First-principles data

Task: estimate the DFT-PBEsol result for a neutral Ni vacancy (VNi) (next to 6 Sn and 3 Y) in Ni1 Sn1 Y1 [No. 157] (vs. pure elements, 27 atoms/cell).
Answer: ΔE_f 1.4 eV

Q: What does optB88-vdW give for a neutral Cu vacancy (VCu) (5-fold site) in Ag1 Cu3 Sb4 Sr2 [No. 115] (vs. pure elements, 30 atoms/cell) (remark: doubtful: it includes the strain energy of another functional's geometry)?
A: The ΔE_f is -0.2 eV.

Q: What does GLLB-SC give for C3 Si2 Ti1 [No. 44]?
A: The electron band mass is 0.39 mₑ.

Task: estimate the DFT-HSE06 result for Pt3 Ru1(110) [No. 123] (d_slab = 3.9 Å).
Answer: calculated band gap E_g 0.0 eV